{"formula": "Rh-Co compound RhCo₄", "sg": "R3̄m, no. 166", "case": "(101̄1) surface plane, 8.8 Å film", "xc": "PBEsol+DMFT", "maximum long-time d-shell magnetic moment in the paramagnetic phase [μ_B]": 1.374, "maximum instantaneous local moment of a d shell [μ_B]": 1.816, "ratio of the quasiparticle effective mass to the band mass": 2.617}
{"formula": "Ta2RuNiSi2", "sg": "R3m", "case": "(11-20) surface, 4.1 Å film", "xc": "PBEsol+DMFT", "maximum long-time d-shell magnetic moment in the paramagnetic phase [μ_B]": 0.053, "maximum instantaneous local moment of a d shell [μ_B]": 1.501}
{"formula": "Mn-Pt-Ni compound Mn₂Pt₆Ni", "sg": "Fmmm, no. 69", "case": "(010) surface plane, 11.3 Å film", "xc": "PBEsol+DMFT", "remark": "not the ground state", "maximum long-time d-shell magnetic moment in the paramagnetic phase [μ_B]": 3.706, "maximum instantaneous local moment of a d shell [μ_B]": 3.854}
{"formula": "B2 NiMn", "sg": "Pm3̄m, no. 221", "xc": "PBEsol+DMFT", "maximum long-time d-shell magnetic moment in the paramagnetic phase [μ_B]": 3.637, "maximum instantaneous local moment of a d shell [μ_B]": 3.769}
{"formula": "manganese rhenium cadmium germanide (MnRe₅Cd₂Ge₄)", "sg": "Cmmm, no. 65", "xc": "PBEsol+DMFT", "remark": "not the ground state", "maximum long-time d-shell magnetic moment in the paramagnetic phase [μ_B]": 3.118, "maximum instantaneous local moment of a d shell [μ_B]": 3.344}
{"formula": "Ta-Rh-Al compound TaRh₂Al", "sg": "I4/mmm, no. 139", "case": "(100) surface plane, 4.0 Å film", "xc": "PBEsol+DMFT", "maximum long-time d-shell magnetic moment in the paramagnetic phase [μ_B]": 0.065, "maximum instantaneous local moment of a d shell [μ_B]": 1.210, "ratio of the quasiparticle effective mass to the band mass": 1.043}
{"formula": "silver chromium gallium fluoride (Ag₂CrGaF₈)", "sg": "Cmmm, no. 65", "xc": "PBEsol+DMFT", "maximum long-time d-shell magnetic moment in the paramagnetic phase [μ_B]": 2.942, "maximum instantaneous local moment of a d shell [μ_B]": 3.020}
{"formula": "Fe-Ir-Pt compound FeIr₂Pt", "case": "thin film exposing the (100) face, about 8 Å thick, with Ru for the outermost Fe", "xc": "PBEsol+DMFT", "maximum long-time d-shell magnetic moment in the paramagnetic phase [μ_B]": 2.136, "maximum instantaneous local moment of a d shell [μ_B]": 2.551}
{"formula": "iron nickel boride (FeNi₃B₂)", "sg": "C2, no. 5", "xc": "PBEsol+DMFT", "maximum long-time d-shell magnetic moment in the paramagnetic phase [μ_B]": 1.226, "maximum instantaneous local moment of a d shell [μ_B]": 2.047}
{"formula": "Cr-Pd-Au compound CrPd₄Au₄", "sg": "I4/mmm, no. 139", "case": "neutral B at an interstitial site, 27-atom cell", "xc": "PBEsol+DMFT", "remark": "not the ground state", "maximum long-time d-shell magnetic moment in the paramagnetic phase [μ_B]": 4.322, "maximum instantaneous local moment of a d shell [μ_B]": 4.409}
{"formula": "Ca-Ni-Al compound CaNi₂Al₂", "sg": "Fmmm, no. 69", "xc": "PBEsol+DMFT", "maximum long-time d-shell magnetic moment in the paramagnetic phase [μ_B]": 0.042, "maximum instantaneous local moment of a d shell [μ_B]": 0.939, "ratio of the quasiparticle effective mass to the band mass": 1.134}
{"formula": "yttrium rhodium antimonide (YRhSb)", "sg": "F4̄3m, no. 216", "xc": "PBEsol+DMFT", "maximum long-time d-shell magnetic moment in the paramagnetic phase [μ_B]": 0.077, "maximum instantaneous local moment of a d shell [μ_B]": 1.145, "ratio of the quasiparticle effective mass to the band mass": 1.064}
{"formula": "ScRuAl5", "sg": "P4/mmm", "case": "Au substituting for Ru, 1 in 4", "xc": "PBEsol+DMFT", "maximum long-time d-shell magnetic moment in the paramagnetic phase [μ_B]": 0.051, "maximum instantaneous local moment of a d shell [μ_B]": 1.343}
{"formula": "Ta-Co compound TaCo₃", "sg": "I4/mmm, no. 139", "case": "(100) surface plane, 3.6 Å film", "xc": "PBEsol+DMFT", "maximum long-time d-shell magnetic moment in the paramagnetic phase [μ_B]": 0.709, "maximum instantaneous local moment of a d shell [μ_B]": 1.574, "ratio of the quasiparticle effective mass to the band mass": 2.271}
{"formula": "1T-VSe₂", "case": "substitutional P impurity at the Se site, 1 in 18", "xc": "PBEsol+DMFT", "maximum long-time d-shell magnetic moment in the paramagnetic phase [μ_B]": 0.677, "maximum instantaneous local moment of a d shell [μ_B]": 1.936}
{"formula": "Ta₂MoSi₂C₅", "sg": "P3m1, no. 156", "xc": "PBEsol+DMFT", "maximum long-time d-shell magnetic moment in the paramagnetic phase [μ_B]": 0.244, "maximum instantaneous local moment of a d shell [μ_B]": 1.750}